First-principles data

crystal; space group; case; theory; remark; E_surf [J m⁻²]
NbRu3; I4/mmm, tetragonal; (100) surface, film 3.8 angstroms in thickness; SevenNet-0 (machine-learned potential); -; 2.3
Y4PdNi; C2/c; (001) surface, 7.7 Å film; AM05; doubtful: it includes the strain energy of another functional's geometry; 1.2
Ba4Mg3Ag; P4/mmm, tetragonal; (110) surface, film 14.8 angstroms in thickness; hybrid DFT (HSE06); doubtful: it includes the strain energy of another functional's geometry; 0.4
ordered Cd0.5Hg0.5Te; Pnma, orthorhombic; (001) surface, film 6.0 angstroms in thickness; WC; doubtful: it includes the strain energy of another functional's geometry; 0.3
Ti2GaN; R3m, rhombohedral; (11-20) surface, film 7.4 angstroms in thickness; hybrid DFT (HSE06); doubtful: it includes the strain energy of another functional's geometry; 2.3
V3C2; R-3c, rhombohedral; (0001) surface, film 9.1 angstroms in thickness; hybrid DFT (HSE06); doubtful: it includes the strain energy of another functional's geometry; 3.6
Ca2Pd2Bi; C2/c; (010) surface, 8.5 Å film; hybrid DFT (HSE06); doubtful: it includes the strain energy of another functional's geometry; 0.7
RuIrCo3; Imm2, orthorhombic; (010) surface, film 7.1 angstroms in thickness; DFT (r2SCAN); doubtful: it includes the strain energy of another functional's geometry; 2.5
TiCoGeSi; Pmn21; (100) surface, 3.8 Å film; DFT (PBEsol); -; 1.6
YFeSi; P4/nmm; (100) surface, 12.0 Å film; AM05; doubtful: it includes the strain energy of another functional's geometry; 2.0
ordered ZnSe0.2Te0.8; I-4m2, tetragonal; (100) surface, film 6.4 angstroms in thickness; PET-MAD-S 1.6 (machine-learned potential); -; 0.4
Rh6Al2B; Fm-3m, cubic; (111) surface, film 13.5 angstroms in thickness; DFT (PBEsol); -; 2.2
InGa3PAs3; P1, triclinic; (010) surface, film 8.1 angstroms in thickness; PET-OMat-S (machine-learned potential); -; 0.5
HfZr2SiC4; P3m1, trigonal; (11-20) surface, film 8.6 angstroms in thickness; vdW-DF2; doubtful: it includes the strain energy of another functional's geometry; 1.3
TaNbIn; I4mm; (100) surface, 3.5 Å film; N12; doubtful: it includes the strain energy of another functional's geometry; 2.2
BaAu2Si; I4_1/amd, tetragonal; (110) surface, film 3.8 angstroms in thickness; WC; doubtful: it includes the strain energy of another functional's geometry; 0.7